First-principles data

TaW3Mo3Al (space group R3) / PET-OMAD-S (machine-learned potential) / lowest optical-branch frequency at the BZ center (negative for an imaginary mode): 106.3 cm⁻¹
CuBi2F8 (space group C2/m) / r2SCAN meta-GGA / net spin moment: 0.09 μB/atom
ordered TiIn0.5Al0.5 (space group P4/mmm) / rVV10 / ΔH_f: -0.26 eV atom⁻¹
Cs3RbH4Se4 (space group P1) / DFT (PBEsol) / ρ_calc: 3.542 g/cm3 / average nearest-neighbor distance ⟨d_NN⟩: 2.055 angstrom / lattice constant a: 7.307 angstrom / b-axis lattice constant: 7.310 angstrom / unit-cell edge length c: 7.805 angstrom / average distance between Cs and its 10 nearest neighbours: 3.556 angstrom
CrCo5 (space group P4/mmm) / AM05 (remark: doubtful: it includes the strain energy of another functional's geometry) / ΔH_f: 0.07 eV atom⁻¹
CClN (space group Pmmn), pressurized to 6 GPa / r2SCAN+D3(BJ) / lowest optical-branch frequency at the BZ center (negative for an imaginary mode): 105.4 cm⁻¹
Al2AsPSe6Te2 (space group P1) / vdW-DF-cx / harmonic average of the effective mass of holes over crystal directions: 0.493 m_e
KHCl2 (space group I4/mcm) / DFT (PBEsol) / ε_s: 7.5